Simulation summary

Cs4Na3CaAu8 (Pm); r2SCAN; net magnetic moment μ 0.00 Bohr magnetons per atom